Crystal & Space group & Case & Theory & Result & experimental value \\
\hline
InCu7O4 & C2/m, no. 12 & Zn_Cu center (site 1 of 4), substituted fraction x = 1/14 & r2SCAN & cell length a 6.184 angstrom; lattice constant b 5.947 angstrom; lattice constant c 9.418 angstrom; average bond length at the dopant site (2 nearest neighbors) 1.945 angstrom; change in average atomic volume -0.818 % & - \\
ordered In0.5Ga0.5Se & R3m, no. 160 & - & PBE+D3(BJ) & cell length a 3.894 angstrom; lattice constant c 24.42 angstrom; density ρ 5.320 g/cc; average distance from each atom to its closest neighbor 2.570 angstrom; mean interlayer spacing ⟨d⟩ 8.139 angstrom & - \\
CoNiSi & F-43m, no. 216 & - & PBE & cell length a 5.362 angstrom; density ρ 6.280 g/cc; average distance from each atom to its closest neighbor 2.322 angstrom; shortest interatomic distance 2.322 angstrom & - \\
PtSeTe & Cm, no. 8 & Sb_Te center (site 1 of 3), substituted fraction x = 1/9 & PBEsol & cell length a 12.05 angstrom; lattice constant b 3.904 angstrom; lattice constant c 8.492 angstrom; average bond length at the dopant site (3 nearest neighbors) 2.665 angstrom; change in average atomic volume 0.021 % & - \\
LuLaPt2Bi2 & R3m, no. 160 & Pb_Bi center (4-fold site), with 25% lead & PBE & cell length a 4.793 angstrom; lattice constant c 24.02 angstrom; average bond length at the dopant site (4 nearest neighbors) 2.893 angstrom; change in average atomic volume 0.205 % & - \\
rhombohedral BaTiO3 & R3m, no. 160 & - & PBE & cell length a 5.749 angstrom; lattice constant c 7.097 angstrom; density ρ 5.719 g/cc; average distance from each atom to its closest neighbor 2.058 angstrom; mean nearest-neighbour (NN) distance of barium for a coordination number of 12 2.885 angstrom & a = 5.656, c = 6.951 Å (rhombohedral, hexagonal axes); BaTiO3 (P4mm): density = 6.02 g/cm³ (300 K) \\
ordered GaP0.6As0.4 & Cm, no. 8 & - & PBEsol & cell length a 6.767 angstrom; lattice constant b 3.907 angstrom; lattice constant c 16.11 angstrom & - \\
ordered SnS1.25Te0.25Se0.5 & Cm, no. 8 & - & r2SCAN & cell length a 13.05 angstrom; lattice constant b 7.616 angstrom; lattice constant c 7.580 angstrom & - \\
ordered MgGe0.5Si0.5N2 & Pc, no. 7 & - & PBE & cell length a 5.137 angstrom; lattice constant b 5.440 angstrom; lattice constant c 8.342 angstrom & - \\
ordered Ga0.5Al0.5As0.5P0.5 & I2_12_12_1, no. 24 & Ge_As center, substituted fraction x = 1/8 & PBE & cell length a 5.606 angstrom; lattice constant b 5.607 angstrom; lattice constant c 11.32 angstrom; average bond length at the dopant site (4 nearest neighbors) 2.480 angstrom; change in average atomic volume 0.262 % & - \\
CsCaCl3 & Cmmm, no. 65 & Lu_Ca center, -1.5% biaxial strain in the (110) plane (indexed on the ordered cell), 1 in 6 & PBE & cell length a 7.613 angstrom; lattice constant b 7.778 angstrom; lattice constant c 5.383 angstrom; average bond length at the dopant site (6 nearest neighbors) 2.632 angstrom; change in average atomic volume -0.513 % & - \\
AlB2-type YSi2 & - & Ge_Si center, with 6.25% germanium & PBEsol & cell length a 4.096 angstrom; lattice constant c 3.875 angstrom; average bond length at the dopant site (3 nearest neighbors) 2.427 angstrom; change in average atomic volume 0.783 % & - \\
ThCoSn & P-62m, no. 189 & Ga_Sn center, substituted fraction x = 1/9 & r2SCAN & cell length a 7.326 angstrom; lattice constant c 4.023 angstrom; average bond length at the dopant site (12 nearest neighbors) 3.028 angstrom; change in average atomic volume -1.220 % & - \\
Sn4As3P & Pm-3m & Sb substituting for Sn (next to 6 As), 1 in 16 & PBE & cell length a 5.759 angstrom; average bond length at the dopant site (6 nearest neighbors) 2.880 angstrom; change in average atomic volume 0.143 % & - \\
ordered K0.5Na0.5Li3PbO4 & P1, no. 1 & Mg_Li center (site 5 of 6), substituted fraction x = 1/12 & r2SCAN & cell length a 5.903 angstrom; lattice constant b 6.028 angstrom; lattice constant c 6.800 angstrom; average bond length at the dopant site (4 nearest neighbors) 1.948 angstrom; change in average atomic volume 2.335 % & - \\
SnPt2S2Se4 & C2, no. 5 & - & r2SCAN+D3(BJ) & cell length a 6.354 angstrom; lattice constant b 11.05 angstrom; lattice constant c 5.884 angstrom; density ρ 7.158 g/cc; average distance from each atom to its closest neighbor 2.466 angstrom; angle β between the conventional lattice vectors a and c 93.02 deg & - \\
Ti8CN7 & Cmmm, no. 65 & P_N center (site 1 of 3), with 14.3% phosphorus & r2SCAN & cell length a 6.153 angstrom; lattice constant b 12.26 angstrom; lattice constant c 4.385 angstrom; average bond length at the dopant site (6 nearest neighbors) 2.276 angstrom; change in average atomic volume 7.704 % & - \\
ordered Mg0.5Zn0.5O & R3m, no. 160 & - & LDA & cell length a 3.195 angstrom; lattice constant c 31.16 angstrom & - \\
2H-MoS2 & P6_3/mmc, no. 194 & - & rev-vdW-DF2 & cell length a 3.167 angstrom; lattice constant c 12.33 angstrom & a = 3.2 Å \\
Ir & Cmcm, no. 63 & - & PBEsol & cell length a 2.719 angstrom; lattice constant b 4.714 angstrom; lattice constant c 4.414 angstrom; density ρ 22.56 g/cc; average distance from each atom to its closest neighbor 2.708 angstrom; mean nearest-neighbour (NN) distance of iridium for a coordination number of 12 2.715 angstrom & Ir (native iridium, Fm-3m): density = 22.65 g/cm³ \\
ordered Sn0.25Ge0.375Si0.375 & P3m1, no. 156 & - & PBEsol & cell length a 4.098 angstrom; lattice constant c 13.44 angstrom & - \\
ordered Hf0.75Zr0.25O2 & I-42m, no. 121 & vanadium-on-Hf substitution (site 2 of 2), substituted fraction x = 1/6 & r2SCAN & cell length a 5.028 angstrom; lattice constant c 10.43 angstrom; average bond length at the dopant site (4 nearest neighbors) 1.843 angstrom; change in average atomic volume -0.355 % & - \\
Ag2Ni3Sn2 & C2/m, no. 12 & - & PBE & cell length a 11.99 angstrom; lattice constant b 4.056 angstrom; lattice constant c 5.405 angstrom; density ρ 8.463 g/cc; average distance from each atom to its closest neighbor 2.597 angstrom; angle β between the conventional lattice vectors a and c 110.1 deg & - \\
TiRuSi & Pnma, no. 62 & - & PBE & cell length a 6.101 angstrom; lattice constant b 3.958 angstrom; lattice constant c 7.242 angstrom; density ρ 6.724 g/cc; average distance from each atom to its closest neighbor 2.499 angstrom; shortest interatomic distance 2.395 angstrom & - \\
ordered In0.5Ga0.5Te & P-6m2, no. 187 & P_Te center (next to 3 Ga), substituted fraction x = 1/16 & PBE+D3(BJ) & cell length a 4.178 angstrom; lattice constant c 16.68 angstrom; average bond length at the dopant site (3 nearest neighbors) 2.398 angstrom; change in average atomic volume -2.902 % & - \\
NbB2 & Cmmm, no. 65 & - & PBEsol & cell length a 3.095 angstrom; lattice constant b 5.357 angstrom; lattice constant c 3.284 angstrom; density ρ 6.985 g/cc; average distance from each atom to its closest neighbor 1.999 angstrom; mean nearest-neighbour (NN) distance of niobium for a coordination number of 12 2.426 angstrom & NbB2 (hexagonal, P6/mmm): density = 6.8 g/cm³ (298 K) \\
ordered Mg0.125Zn0.875O & Pm, no. 6 & H_O center (site 3 of 8), substituted fraction x = 1/16 & PBE & cell length a 5.685 angstrom; lattice constant b 3.294 angstrom; lattice constant c 10.61 angstrom; average bond length at the dopant site (4 nearest neighbors) 2.093 angstrom; change in average atomic volume 0.918 % & - \\
ordered Hf0.5Zr0.5O2 & Pban, no. 50 & Ta_Zr center, substituted fraction x = 1/4 & PBEsol & cell length a 5.045 angstrom; lattice constant b 5.084 angstrom; lattice constant c 5.069 angstrom; average bond length at the dopant site (8 nearest neighbors) 2.191 angstrom; change in average atomic volume -1.011 % & - \\
CsTiF3 & Pm-3m & - & PBEsol & cell length a 4.270 angstrom & - \\
CoSbS & P2_13, no. 198 & - & PBEsol & cell length a 5.757 angstrom & a = 5.844 Å (ullmannite type, high-pressure modification, 298 K) \\
cubic ReO3 & Pm-3m & Ta substituting for Re, 25% Ta & r2SCAN & cell length a 3.798 angstrom; average bond length at the dopant site (6 nearest neighbors) 1.951 angstrom & - \\
W3Mo2 & C2/m & - & PBE & cell length a 13.09 angstrom; lattice constant b 4.485 angstrom; lattice constant c 2.749 angstrom; density ρ 15.45 g/cc; average distance from each atom to its closest neighbor 2.746 angstrom; angle β between the conventional lattice vectors a and c 98.03 deg & - \\